First-principles data

rev-vdW-DF2//r²SCAN+rVV10 run on amorphous SiO2 surface with a coverage of 4.1 OH/nm², etch step (*O)3SiF + SF4(g) → (*O)2SiF2 + *OSF3 (SF4 breaking the Si-O back bond), at the Si that starts bonded to F at 1.58, O at 1.60, O at 1.61 and O at 1.63 Å, whose 1.60 Å bond breaks, 1.45 nm² cell (remark: r2SCAN+rVV10 missed its lab check on barriers; one patch of a glass that a learned potential made; one site of one small amorphous model; the reference surface relaxed to a lower form; the surface is metastable, as it has a lower form) finished: activation energy E_a with respect to the adsorbed reactant state = 0.92 eV, ΔE‡ measured from the separated reactants = 0.44 eV, reverse activation barrier = 0.17 eV, effective activation energy E_a,eff (greatest rise from any state to any later state) = 0.92 eV